Compound	Space group	System	Theory	Remark	Cell spin magnetic moment [μ_B]	Highest spin moment of any atom [μ_B]
Hf3ZrO8	Pmm2	Y substituting for Hf (site 2 of 2), 1 in 6	revPBE	doubtful	0.313	0.032
O8Ti3Zr	P2/m	neutral O vacancy (V_O) (site 2 of 4), 48-site supercell	WC	-	2	0.290
Ga5AlP6	P3m1	Sn substituting for Ga (site 3 of 5), 20% Sn	PBE	doubtful: the moment doesn't fit the electron count, so bands are partly filled on this k-mesh	0.654	0.117
SrPbTi2O6	I4mm	Ag substituting for Pb, 1 in 4	AM05	doubtful	0.417	0.062
stannite-type Cu2Se4SnZn	-	I-on-Se substitution (I_Se), on 1 of 20 sublattice sites	PBE	doubtful	0.237	0.025
AlAsInSb	Pmm2	neutral Sb vacancy (V_Sb), 32-site supercell	PBE	-	0.998	0.049
In5GaP6	P3m1	neutral Ga interstitial, 36-atom cell	rSCAN	doubtful	0.333	0.026
GeSiSn2	R3m	neutral Ge vacancy (V_Ge), 28-site supercell	PBE+D3(BJ)	doubtful	0.500	0.238